First-principles data

Calculations on Li2BiInTe4 [I-42m] with r2SCAN+rVV10 yield a density ρ of 5.63 g/cm³, a decomposition energy (negative if stable) of 131 meV per atom and a cohesive energy E<sub>c</sub> of 2.85 eV per atom.
With r2SCAN+rVV10, we obtain for ScY<sub>2</sub>LuCl<sub>6</sub> [Cm] a magnetization M of 0.00 μ_B/atom.
With DFT-r2SCAN, we obtain for WC-type TaN a width of the photon-energy interval showing hyperbolic behaviour of 0.00 eV and a CIELAB L* of 71.
With DFT-r2SCAN, we obtain for ZrIn2 [I41/amd] a r2SCAN resistivity of a square wire of width 8 nm at room temperature of 48.1 μΩ·cm.
With r2SCAN, of the electrons alone, at long wavelengths, we obtain for KHfF5 [Cmce] a refr. index of 1.493 and an optical anisotropy Δn of 0.025.
Calculations on Y<sub>2</sub>Te<sub>5</sub>O<sub>13</sub> [P-1] with G0W0 with spin-orbit coupling yield a theoretical band gap of 4.85 eV.
Calculations on Dy3AgSiSe7 [P6_3, no. 173] (temperature: 300) with Boltzmann equation in r2SCAN+rVV10 yield an average lattice thermal conductivity at room temperature from the Boltzmann transport equation with r2SCAN of 1.12 W m⁻¹ K⁻¹, a minimum over directions of the lattice thermal conductivity κ<sub>l</sub> at room temperature from r2SCAN Boltzmann transport of 0.90 W m⁻¹ K⁻¹, a κ<sub>L</sub> anisotropy (max/min) at room temperature from the r²SCAN phonon BTE of 1.75, an average frequency-normalised phonon broadening at room temperature from r2SCAN including dispersion interactions of 2.0 % and a wave-like tunneling fraction of the lattice thermal conductivity at room temperature from r2SCAN with van der Waals corrections of 18 %.
Calculations on K2Mo3As3 [P-6m2] with a learned potential, Reuss's bound at 300 K, on a structure that the potential relaxed and DFT didn't yield a MLIP-predicted bulk modulus (Reuss average) at room temperature of 34.3 GPa.
Calculations on ThN<sub>6</sub> [P6<sub>3</sub>/m] with DFT-r2SCAN yield a density ρ of 4.16 g/cm³, a decomposition energy (negative if stable) of 443 meV per atom, a cohesive energy E<sub>c</sub> of 5.13 eV per atom and a density of states at the Fermi level of 0.61 per eV per atom.
Calculations on Hg2TeO3 [Pma2] with r2SCAN+rVV10 yield a conduction-band effective mass of 0.64 m_e.
With DFT-r2SCAN, we obtain for Sn<sub>7</sub>P<sub>4</sub>Br<sub>4</sub> [C2/m] a density ρ of 4.53 g/cm³, a decomposition energy (negative if stable) of 60 meV per atom and a cohesive energy E<sub>c</sub> of 3.07 eV per atom.
With DFT-r2SCAN, we obtain for GaCsF<sub>4</sub> [P4/mmm] (remark: without LO-TO splitting) a top zone-centre optical mode of 573 cm^-1.